We ran LAK on r2SCAN geometries on an In atom (bonded to 6 O; 2.63 Å from the defect) at interstitial H (charge -1; as a hydroxyl; nearest metals In at 2.4 Å, Ga at 2.4 Å, In at 2.6 Å, In at 2.6 Å and In at 3.1 Å) in amorphous In-Ga oxide (In:Ga = 2:1) (remark: such values missed their lab check, which had only other elements; a learned potential made the glass; metals trap two of the electrons, and in HSE06 such forms are almost never as stable as charge +1; includes a lasting rearrangement of the glass) and found that its ¹¹⁵In C_Q is -53 MHz. When an In atom (bonded to 5 O; 3.20 Å from the defect) at interstitial H (charge -1; as a hydroxyl; nearest metals Ga at 2.5 Å, In at 2.6 Å, In at 2.7 Å, In at 3.0 Å and In at 3.2 Å) in amorphous 2:3:1 indium-gallium-zinc oxide is calculated with LAK on r2SCAN geometries (remark: such values missed their lab check, which had only other elements; a learned potential made the glass; it may ionize in a larger cell; metals trap two of the electrons, and in HSE06 such forms are almost never as stable as charge +1; the sign means little, as η is near 1), the ¹¹⁵In C_Q is -117 MHz. We ran HSE06 on r2SCAN geometries on an In atom (with a share of the trapped electrons; neighbours O at 2.08, 2.12, 2.17, 2.26 and 2.28 Å; nearest metal In at 2.71 Å; 2.68 Å from the defect) at interstitial H (charge -1; as a hydroxyl; nearest metals In at 2.4 Å, Ga at 2.6 Å, In at 2.6 Å, In at 2.7 Å and In at 2.8 Å) in a-In-Ga-O (cation ratio In:Ga = 3:1) (remark: such values missed their lab check, which had only other elements; a learned potential made the glass; it may ionize in a larger cell; metals trap two of the electrons, and in HSE06 such forms are almost never as stable as charge +1) and found that its ¹¹⁵In C_Q is -212 MHz and its quadrupolar asymmetry parameter ηQ is 0.28. When an In atom (bonded to 5 O at 2.07 to 2.22 Å) in amorphous In-Zn oxide (In:Zn = 2:1) (defect-free, quenched sample 5) is calculated with LAK on r2SCAN geometries (remark: such values missed their lab check, which had only other elements; a learned potential made the glass; the sign means little, as η is near 1), the ¹¹⁵In C_Q is 106 MHz. When an In atom (bonded to 5 O; 2.76 Å from the defect) at interstitial H (charge -1; as H on metal; nearest metals In at 1.9 Å, In at 2.8 Å, In at 2.8 Å, In at 3.1 Å and In at 3.5 Å) in In₂O₃ (amorphous) is calculated with HSE06 on r2SCAN geometries (remark: such values missed their lab check, which had only other elements; a learned potential made the glass; usually not the lowest form at this charge), the ¹¹⁵In C_Q is 275 MHz. We ran LAK on r2SCAN geometries on an In atom (bonded to 6 O at 2.06 to 2.50 Å) in a-In-Zn-O (cation ratio In:Zn = 5:1) (melt-quench model no. 7, without defects) (remark: such values missed their lab check, which had only other elements; a learned potential made the glass) and found that its ¹¹⁵In C_Q is 281 MHz. We ran LAK on r2SCAN geometries on an In atom (bonded to 6 O at 2.09 to 2.48 Å) in amorphous In-Zn oxide (In:Zn = 1:1) (defect-free, quenched sample 7) (remark: such values missed their lab check, which had only other elements; a learned potential made the glass) and found that its ¹¹⁵In C_Q is 251 MHz. We ran r2SCAN with semicore states on an In atom (bonded to 6 O at 2.10 to 2.43 Å) in amorphous 3:2:1 indium-gallium-zinc oxide (melt-quench model no. 7, without defects) (remark: such values missed their lab check, which had only other elements; a learned potential made the glass) and found that its ¹¹⁵In C_Q is 325 MHz. We ran LAK on r2SCAN geometries on an In atom (bonded to 5 O; 2.62 Å from the defect) at interstitial H (charge +1; as a hydroxyl; nearest metals Zn at 2.4 Å, In at 2.6 Å, In at 2.7 Å, In at 2.8 Å and In at 3.4 Å) in amorphous In-Ga-Zn oxide (In:Ga:Zn = 3:1:1) (remark: such values missed their lab check, which had only other elements; a learned potential made the glass) and found that its ¹¹⁵In C_Q is -270 MHz. When an In atom (bonded to 5 O; 3.64 Å from the defect) at an O vacancy (charge +2; the missing O was bonded to 1 In and 2 Ga; nearest metals Ga at 1.9 Å, Ga at 2.1 Å, In at 2.4 Å, In at 3.4 Å and In at 3.6 Å) in a-In-Ga-O (cation ratio In:Ga = 1:1) is calculated with r2SCAN meta-GGA (remark: such values missed their lab check, which had only other elements; a learned potential made the glass), the ¹¹⁵In C_Q is 149 MHz and the quadrupolar asymmetry parameter ηQ is 0.27. When an In atom (bonded to 4 O at 2.05 to 2.23 Å) in a-In-Zn-O (cation ratio In:Zn = 1:2) (melt-quench model no. 5, without defects) is calculated with LAK on r2SCAN geometries (remark: such values missed their lab check, which had only other elements; a learned potential made the glass), the ¹¹⁵In C_Q is 252 MHz. When an In atom (bonded to 6 O at 2.08 to 2.46 Å) in amorphous 10:1:1 indium-gallium-zinc oxide (melt-quench model no. 7, without defects) is calculated with LAK on r2SCAN geometries (remark: such values missed their lab check, which had only other elements; a learned potential made the glass), the ¹¹⁵In C_Q is -232 MHz.